DFT-PBEsol predicts that AgCu$_{7}$O$_{4}$ (P2/m) (+0.75% (010) biaxial strain) (remark: doubtful) has a hole mass (harmonic mean over directions) of 0.848 m_e. DFT-PBE predicts that K2Li3GaO4 (P21/c) (-1.6% biaxial strain in the (001) plane) has a lattice constant a of 5.503 Å, a lattice constant b of 8.766 Å, a lattice constant c of 11.11 Å, a density of 3.083 g/cm³, a mean distance to the nearest neighbour of 2.070 Å and a shortest distance from K to its first shell of neighbours of 2.722 Å. rVV10 predicts that MoSeTe (P$\bar{6}$m2) (under +4.5% shear between [11$\bar{2}$0] and [0001]) has a lowest optical phonon at the zone centre (negative if imaginary) of 19.20 cm⁻¹. DFT-r2SCAN predicts that CsNiF$_{4}$ (P4/n) has a largest spin moment on one atom of 1.010 μB. MACE-MPA-0 (machine-learned potential) gives TiWTe$_{8}$ (P422) (+1.2% (001) biaxial strain) a volume of 29.6 Å³ per atom. MACE-MPA-0 (machine-learned potential) gives ordered Sn$_{0.25}$Ge$_{0.75}$ (Cm) a volume of 26.1 Å³ per atom. RPBE gives Cu3Au-type Pt$_{3}$In (remark: doubtful) a density of states within about 0.2 eV of the Fermi level of 0.731 states/eV per atom. DFT-HSE06 gives alpha-BiB$_{3}$O$_{6}$ (C2) (under uniaxial strain of -2.4% in the [001] direction) a calculated smallest direct gap of 5.776 eV. In the lab, unstrained InSe (rhombohedral, R3m) shows a density of 5.53 g/cm³. In the lab, unstrained InSe (γ-3R, R3m) shows a = 4, c = 24.946 Å (single crystal). PBE+D3(BJ) predicts that γ-InSe (under uniaxial strain of -1% in the [11$\bar{2}$0] direction) has a lattice constant c of 24.98 Å, a density of 5.513 g/cm³, a mean distance to the nearest neighbour of 2.657 Å, a shortest distance from In to its first shell of neighbours of 2.657 Å, a longest distance from In to its first shell of neighbours of 2.793 Å and a mean transverse strain of 0.269 %. PET-MAD-S 1.6 (machine-learned potential) predicts that ordered CoGe$_{0.625}$Si$_{0.375}$ (R3) (6 GPa) has a volume of 11.0 Å³ per atom. r2SCAN+D3(BJ) predicts that ordered Hg$_{0.5}$Zn$_{0.5}$S (P3m1) (in the HgZnSe$_{2}$ lattice) has a calculated band gap of 0.61 eV. DFT-PBEsol predicts that InAlO$_{3}$ (Imma) has a volume of 10.0 Å³ per atom. SevenNet-l3i5 (machine-learned potential) predicts that RbLaHf2S6 (P4/mmm) has an elastic constant C44 of 23.81 GPa, a Poisson's ratio (Hill average) of 0.309, a longitudinal speed of sound in a polycrystal of 4.896 km/s, a transverse speed of sound in a polycrystal of 2.576 km/s and an elastic Debye temperature of 295.5 K. DFT-PBEsol predicts that ordered Sc$_{0.5}$In$_{0.25}$Al$_{0.25}$N (Pmmm) (15 GPa) (remark: doubtful) has a mean electronic relative permittivity of 10.43 and a long-wavelength refractive index (mean over directions) of 3.230. As measured, unstrained Si (diamond, Fd-3m) has a highest zone-centre phonon of 520.2 cm⁻¹ (single crystal, 298 K, Raman scattering). SCC-DFTB (tight binding) predicts that Si-III (+3% (001) biaxial strain) (remark: without LO-TO splitting) has a top optical phonon of 451 cm⁻¹. HSE06@PBE predicts that Ba2ZnWO6 (Fm-3m) has a calculated band gap of 4.87 eV. DFT-PBE gives MnFe$_{2}$Ni$_{3}$ (P2/m) (+1% (001) biaxial strain) a lattice constant a of 4.385 Å, a lattice constant b of 2.617 Å, a lattice constant c of 6.167 Å, a density of 8.047 g/cm³, a mean distance to the nearest neighbour of 2.489 Å and a shortest distance from Fe to its first shell of neighbours of 2.435 Å. PW91 predicts that Na2ZnTaO4 (P-6m2) has an energy of formation of -1.89 eV per atom. rev-vdW-DF2 predicts that ordered Sn$_{0.5}$Ge$_{0.5}$O (Cm) has a mean electron mass of 0.35 electron masses. revPBE predicts that L12 PtAu$_{3}$ (remark: doubtful: the k-mesh, or the interpolation on it, may be too coarse) has a density of states within about 0.2 eV of the Fermi level of 0.473 states/eV per atom and a mean Fermi velocity of 6.654 10⁵ m/s. PET-OMat-S+D3(BJ) (machine-learned potential) predicts that Li$_{3}$InN$_{2}$ (I4$_{1}$/amd) has an energy of formation of -0.27 eV per atom. rev-vdW-DF2 gives Al7As4Sb3 (R3m) an energy of formation of -0.35 eV per atom. DFT (LDA) predicts that ordered Ga$_{0.25}$Al$_{0.75}$N (Cm) ((001) in-plane biaxial strain of -2.25%, no out-of-plane cell relaxation) has a mean electron mass of 0.32 electron masses. PET-OMat-S (machine-learned potential) predicts that Ta$_{2}$NbMo$_{2}$C$_{5}$ (I4/mmm) (-2% (001) biaxial strain) has a volume of 10.6 Å³ per atom. DFT (LDA) predicts that TiTaRe2 (Pmmm) has a density of states within about 0.2 eV of the Fermi level of 0.502 states/eV per atom and a mean Fermi velocity of 6.262 10⁵ m/s. DFT-PBE gives TiPt$_{2}$NiSi$_{4}$ (Pm) (under uniaxial strain of +1.5% in the [010] direction) a volume of 14.9 Å³ per atom. PBE+D3(BJ) gives Hf$_{2}$ZrSe$_{4}$Te$_{2}$ (C2/m) (+1.5% (100) biaxial strain) a volume of 26.5 Å³ per atom. Experimentally, BN (P63/mmc) has a band gap of 6.0 eV (hexagonal). GW (G₀W₀@PBE) predicts that h-BN has a calculated band gap of 4.88 eV. DFT-PBEsol gives RuPdNiSi6 (Imm2) a volume of 14.4 Å³ per atom. PET-OMAD-S (machine-learned potential) predicts that ZrTaSiPt (Pmmm) (at 12 GPa) has a volume of 15.4 Å³ per atom. PET-OMAD-S (machine-learned potential) gives HfSi$_{2}$ (I4/mmm) a lowest optical phonon at the zone centre (negative if imaginary) of 183.6 cm⁻¹. MACE-MPA-0 (machine-learned potential) gives ZrVMn (Imma) a lowest optical phonon at the zone centre (negative if imaginary) of 137.1 cm⁻¹.